Calculated properties

Calculations on K₂CdSiO₄ in Pc with r2SCAN yield a magnetization M of 0.00 μB per atom.
With r2SCAN+rVV10, we obtain for Ba₂Ru in Fm3̄m (non-spin-polarized) a crystallographic density D_x of 6.24 g cm⁻³, a cohesive energy E_c of 3.28 eV atom⁻¹ and a DOS(E_F) of 0.316 per eV per atom.
Calculations on RhIrB₂ in P6̄m2 with r2SCAN yield a volume per atom of 10.3 Å^3/atom.
With r2SCAN+rVV10, we obtain for NaCl-type lanthanum monophosphide(1 0 0) surface a work function φ of 3.85 eV.